Calculated properties

| Compound | Case | Method | Remark | Segregation energy from the ninth atomic layer to the top atomic layer, with that site's Br released to the gas as ½ Br2, negative if favourable [eV] |
|---|---|---|---|---|
| Si(001)-(2×1)-Br surface | neutral N atom on Si's site, 2.36 nm² cell | r2SCAN+rVV10 | this method missed its lab check | -0.21 |